Calculated properties

rev-vdW-DF2 predicts that cyclo[C(CH2CH3)(Si)CHCHCHCH] adsorbed on Co/Si-terminated CoSi2(110) has a q_Bader(ads) of 0.18 e, a change in work function due to adsorption of one adsorbate per 1.21 nm² of -0.72 eV and a top harmonic vibrational frequency of the adsorbed species of 3134 cm-1. r2SCAN ΔSCF on r2SCAN+rVV10 geometries gives a C atom (in a molecule with no bond to the surface; bonded to 3 H and C; one of 2 alike) of intact adsorbed acetone on Si(100)-(2×1), with one OH and one H on each dimer, and every OH on the same side of the row (coverage 0.85 per nm²) (remark: not checked against measurements; the surface is metastable, as it has a lower form; at best metastable, as a reacted form is lower) a C 1s BE shift relative to C bonded to 3 H and C in isolated gas-phase Me2CO of -0.29 eV, an initial-state part of the C 1s shift (relative to C bonded to 3 H and C in gaseous acetone) of 0.95 eV and a final-state (screening) part of the C 1s shift (relative to C bonded to 3 H and C in gaseous acetone) of -1.24 eV. HSE06 predicts that S on O's site in wurtzite ZnO [P63mc] (charge +1, spin 1/2, about C1 symmetry, nucleus: S with 4 Zn at 2.26 to 2.28 Å, part of the defect and with the most spin) (remark: this charge is never the stable one; not fully relaxed; probably depends on the cell's size; sensitive to the k-mesh; the isotropic part lacks core polarization) has a ³³S principal hyperfine coupling constant of smallest magnitude of -26.8 MHz, a ³³S HFC tensor principal component (intermediate in magnitude) of -27.0 MHz and a largest-magnitude principal component of A(³³S) of 68.2 MHz. r2SCAN predicts that a W–La defect pair (WHf–LaZr) in ordered Hf0.5Zr0.5O2 [Pc, #7] (ordered alloy, lowest-energy configuration for each charge state) (remark: not checked against measurements) has a relaxation volume in charge state 0 of 9.6 Å^3.